formula  space group  case  method  remark  result
cubic GaN (gallium nitride)  F-43m  under (111)[1-10] shear, all other stress components relaxed  r²SCAN  -  true shear stress (at 21% shear strain) 13.6 GPa; true shear stress (at 24.5% shear strain) 15.0 GPa; true shear stress (at 28% shear strain) 16.3 GPa; true shear stress (at 31.5% shear strain) 17.3 GPa; true shear stress (at 35% shear strain) 18.1 GPa; true shear stress (at 36.5% shear strain) 18.2 GPa
Mo(C6H6)2 on the Si-terminated tetragonal MoSi2(112) surface at an initial Mo coverage of 19.4 atoms/nm²  -  1.65 nm² surface supercell  rev-vdW-DF2  the surface itself rearranges; an adsorbed state may be short-lived  shortest bond from adsorbate Mo to surface Mo 2.58 Å; shortest bond from adsorbate C to surface Mo 2.15 Å; shortest bond from adsorbate H to surface Mo 2.09 Å; longest C-C bond length within the adsorbate 1.52 Å; longest Mo-C bond length within the adsorbate 2.51 Å
substitutional Al on the Si sublattice at the (211) twin boundary in C11b WSi2  -  solute on the Si site 2.5 Å away from the interface plane, boundary area of 0.85 nm² per solute atom  r²SCAN  not checked against measurements  segregation energy from a substitutional site in bulk WSi2 (negative if bound) 0.00 eV
gas-phase reaction Hf(CH3O)(MeCp)2(CH3) + cyclo[OSiH2OSiH2OSiH2] → Hf(OSiH2OSiH2OSiH2OCH3)(MeCp)2(CH3)  -  second reactant: a molecular model of a siloxane ring of three Si; surface modeled: silica  PBE0-D3(BJ)//ωB97X-D3(BJ)  not checked against measurements  activation enthalpy at 298 K (from separated reactants, singlet path) 0.3 kJ/mol
interstitial O2 molecule in amorphous In-Ga-Zn oxide (In:Ga:Zn = 4:2:3)  -  -  r²SCAN  a learned potential made the glass; not checked against measurements, and a related check on crystals missed  standard deviation over sites beside voids of the transition level (0/-2) 0.24 eV; standard deviation over sites beside voids of the transition level (0/-1) 0.19 eV
(101)-oriented alpha-cristobalite SiO2 with a silanol number of 4.9 OH/nm2 (all single silanols)  -  reaction O-H* + SiMe(OMe)3 + H2O → O-SiMe(OMe)2* + MeOH + H2O (first ligand exchange), 1.63 nm² surface cell  r2SCAN+rVV10  not checked against measurements  co-adsorption energy of both molecules before reaction (negative if bound) -1.86 eV; reaction energy (from the separated reactants to the separated products) -0.54 eV; reaction energy (from the separated reactants to the separated products, at the best site found) -0.83 eV; reaction energy (from the separated reactants to the adsorbed products, before desorption) -1.81 eV; desorption energy of both gaseous products 1.27 eV
cyclo[CCHCHCHCH]* to CHCHCHCHC* over Si-terminated Mo5Si3(110)  -  -  optB88-vdW//rev-vdW-DF2  the same calculation in rev-vdW-DF2 missed its lab check  activation barrier from the adsorbed reactant 1.06 eV
amorphous In-Ga oxide (In:Ga = 2:1)  -  O atom (neighbours In at 2.16 Å (which has 5 O), In at 2.17 Å (5 O), In at 2.21 Å (5 O), In at 2.31 Å (6 O); 2.88 Å from the defect) at an O vacancy holding two H (charge 0; as two H on metals; the missing O was bonded to 4 In; nearest metals In at 2.2 Å, In at 2.2 Å, In at 2.3 Å, In at 2.4 Å and Ga at 3.7 Å)  LAK ΔSCF on r2SCAN geometries  not checked against measurements; a learned potential made the glass  core-level O 1s binding-energy shift (relative to its element's mean in the defect-free film) 0.40 eV
OsAl  Pm-3m  Cd migration by the vacancy mechanism, on Al's site, paired with a vacancy of Al  r²SCAN  this method missed its lab check; an upper bound  activation energy of diffusion at a fixed vacancy concentration 3.37 eV
ZrSiO4  I41/amd  B on Si's site, with the pure elements as reservoirs  rev-vdW-DF2 with HSE06 band edges  not checked against measurements  formation energy with Fermi level in mid gap 1.93 eV; most stable charge with Fermi level in mid gap -1 e
m-HfO2  -  C_O–Sc_Hf complex, charge +1, spin 1, on the O site with 3 Hf at a mean 2.08 Å, about C1 symmetry, nucleus: Hf with 6 O at 2.04 to 2.27 Å and 1 C at 2.46 Å, 2.46 Å from the atom with the most spin  PBEsol on HSE06 geometries  the ground state is unsure; the isotropic part lacks core polarization  isotropic ¹⁷⁷Hf hyperfine coupling a 49.4 MHz; axial ¹⁷⁷Hf hyperfine coupling b (A∥ = a + 2b) 4.71 MHz
low-density a-InGaZnO4 model with ρ = 5.24 g·cm⁻³  -  Zn atom (bonded to 5 O; to 4 O without the defect; 3.97 Å from the defect) at an O vacancy with one H 3.1 Å away (charge -1; as H on metal; the missing O was bonded to 1 In, 2 Ga and 1 Zn; the metals nearest to the vacant site are Zn at 1.6 Å, In at 2.0 Å, Ga at 2.3 Å, In at 3.2 Å and Ga at 3.4 Å)  LAK on r2SCAN geometries  such values missed their lab check; a learned potential made the glass; it may ionize in a larger cell; metals trap two of the electrons, and in HSE06 such forms are almost never as stable as charge +1  quadrupole coupling C_Q of ⁶⁷Zn 15.5 MHz